- TaRh2 (space group Cmcm, #63), (0 0 1) surface plane, 5.8 Å thick layer: r2SCAN+SOC (remark: doubtful: it includes the strain energy of another functional's geometry) surface energy per unit area 2.70 J m⁻²
- SbAs5S3Se6 (space group Cm, #8): r2SCAN+D3(BJ) average nearest-neighbor distance around Sb (CN = 6) 2.791 Å, average nearest-neighbor distance around As (CN = 6) 2.674 Å
- Ge3SSeTe (space group Cm, #8), (0 1 0) surface plane, 5.9 Å thick layer: hybrid DFT (HSE06) electron affinity 4.07 eV
- Pb2GeBr6 (space group P-31m), sheet, 1 layer: hybrid DFT (HSE06) theoretical bandgap 3.35 eV
- Ga3AlP2As2 (space group P-4m2, #115), beryllium replacing aluminum (Be_Al), sublattice concentration 1/4: hybrid DFT (HSE06) theoretical largest energy gap near the Fermi level 2.012 eV, theoretical gap between the highest occupied and lowest unoccupied levels 0.000 eV
- La3RhAl3Sn2 (space group P-62m, #189), (10-10) surface plane, 19.3 Å thick layer: optPBE-vdW (remark: doubtful: it includes the strain energy of another functional's geometry) surface energy per unit area 0.89 J m⁻²
- Si (space group Ia-3), (110) surface, 9.3 Å film, hydrogen-capped: DFT (LDA) valence band maximum below the vacuum level 4.61 eV
- MgCd7SSe7 (space group P3m1, #156), aluminum replacing cadmium (Al_Cd) (site 6 of 7), sublattice concentration 1/21: DFT (r2SCAN) substitutional energy 0.48 eV
- In6Al2P5As3 (space group P1, #1), neutral indium monovacancy (V_In) (site 2 of 6), vs. pure elements, 32 atoms/cell: r2SCAN+D4 (remark: doubtful: it includes the strain energy of another functional's geometry) E_f 4.41 eV
- Cr2InSe4 (space group I4_1/amd, #141), aluminum replacing indium (Al_In), sublattice concentration 1/4: hybrid DFT (HSE06) net spin magnetic moment per cell 27.25 Bohr magnetons, largest on-site spin moment 3.420 Bohr magnetons
- In3Ga4AsSb6 (space group Cm, #8), neutral gallium monovacancy (V_Ga) (site 3 of 4), vs. pure elements, 42 atoms/cell: SevenNet-0 (machine-learned potential) E_f 1.33 eV
- TiCoSi (space group P2_1/m, #11), (0 1 0) surface plane, 7.3 Å thick layer: vdW-DF2 density of states within about 0.2 eV of the Fermi energy 0.878 states/eV per atom
- Y2Ni2Ga (space group Immm, #71), (0 1 0) surface plane, 5.3 Å thick layer: DFT (r2SCAN) surface energy per unit area 1.40 J m⁻²
- Hf3Cd2HgGa6 (space group C2/m, #12): DFT (PBEsol) formation energy from the elements -0.32 eV atom⁻¹
- Sc2IrAl (space group P4/mmm, #123): SCAN+rVV10 density of states within about 0.4 eV of the Fermi energy 0.438 states/eV per atom
- RuAsSe (space group P2_1/c, #14), (1 1 0) surface plane, 8.2 Å thick layer: MVS electron affinity 4.95 eV